NaNbS3 in Amm2 by PET-OMAD-S (machine-learned potential) (remark: without LO-TO splitting) => highest optical phonon frequency at Γ 429 cm^-1
Se₁₀Ti₄Zr in P3̄m1 by DFT (LDA) => average DOS within approximately ±0.4 eV of the Fermi level 0.396 states/eV per atom